First-principles data

Within r2SCAN meta-GGA, Ti2ZnSb3 [P-4m2] (remark: the magnetic order is undecided) is found to have a largest atom-resolved magnetic moment of 0.24 Bohr magnetons and an E(lowest non-FM order) − E(FM) of -2 meV per magnetic atom. GdCuHg7Zn7Se8S8 [Cm] was studied in r²SCANh, where its net magnetization equals 0.22 μB per atom. Within r²SCAN+rVV10, Ba4MgTeO8 [Cmmm] is found to have a volume per atom of 15.7 Å3/atom. A (110)-oriented surface of AgScHfSe4 [P4122] was studied in r2SCAN meta-GGA, where its VBM depth below vacuum equals 5.71 eV. Within r2SCAN meta-GGA, ZnBe2Se3 [Cc] is found to have a calculated Eg (direct) of 3.40 eV. Within r2SCAN meta-GGA, the (001) surface of Ba3AgTeO6F [P21/m] is found to have a surface energy σ of 0.42 J/m^2. Within r²SCAN+rVV10, Ba2Nd2Hg2H [I-4] (face: (0 0 1)) (remark: with most of the surface rearranged) is found to have an A({001})/A_total from the Wulff construction of 41 %. Within r2SCAN meta-GGA, BiSc3Ge6Te12 [P-1] is found to have a K0 of 30 GPa. Within RPBE, the (0001) surface of YHfPd6 [R-3m] is found to have an O adsorption energy (RPBE) of 0.48 eV. A (010)-oriented surface of NiPt6Al2 [Fmmm] was studied in r2SCAN meta-GGA, where its surface energy σ equals 1.57 J/m^2. Within HSE06+D3, TlRe8Te8Se8Cl31 [P1] is found to have an E_form of -0.66 eV/atom. Zn2SeS [P-4m2] was studied in r2SCAN meta-GGA, where its E_form equals -0.91 eV/atom. LaRuInH2 [P63/mmc] was studied in r2SCAN meta-GGA, where its K0 equals 87 GPa. Within r2SCAN meta-GGA, PdPtIn2 [P4/mmm] is found to have an E_form of -0.52 eV/atom. Within r2SCAN meta-GGA, Na4Ge2Se [Imma] (nonmagnetic calculation) is found to have an E_form of -0.62 eV/atom. Al2SeO6 [P42/mnm] was studied in r2SCAN meta-GGA, where its ρ_calc equals 4.76 g/cc, its E_compound − E_competing phases equals 34 meV/atom and its cohesive energy per atom equals 5.06 eV/atom. Within HSE06, with r²SCAN's spin-orbit correction, PtAsP [P213] (light: sun, lifetime: 1, gap: HSE06, bands: semilocal) is found to have a calculated absorber band gap in the cell of 1.10 eV. Sr2Lu4Si9CN16 [Cm] was studied in r2SCAN meta-GGA, where its K0 equals 177 GPa. Within r2SCAN meta-GGA, Ta2Ir3Zn2 [I4/mmm] is found to have a net magnetization of 0.00 μB per atom. Ni16USi7O32 [P-43m] was studied in r²SCAN+U, where its volume per atom equals 9.7 Å3/atom. A (312)-oriented surface of Sc2Hf2ZrSi3 [Cmcm] was studied in r2SCAN meta-GGA, where its surface energy σ equals 1.76 J/m^2. beryllium molybdate [I-4] was studied in r²SCANh, where its net magnetization equals 0.00 μB per atom. KNa2Cu2AgP2 [C2/m] was studied in r2SCAN meta-GGA, where its elastic shear modulus equals 22 GPa and its modulus of elasticity in tension equals 56 GPa. Within r2SCAN meta-GGA, a (101)-oriented surface of HfZr2Ge [P42/n] is found to have a work function Φ of 3.57 eV.